First-principles data

1. (100)-oriented Ba4P2S surface (#122): the study of adsorption in HSE06 (starting from r2SCAN+rVV10's structures) (remark: at this coverage) adsorption energy of H by HSE06 0.31 eV
2. (001)-oriented CdHgZr surface (#62): the study of adsorption in HSE06 (starting from r2SCAN's structures) adsorption energy of H by HSE06 0.09 eV, adsorption energy of OH by HSE06 0.11 eV, adsorption energy of H less that of OH by HSE06 -0.02 eV